Computed values

AgPd<sub>2</sub>V (P4/mmm) by PBEsol -> B<sub>0</sub> 178 GPa
FeSeS (Pmn21), +1.5% shear strain between [010] and [001] by HSE06 -> computed electronic band gap 1.82 eV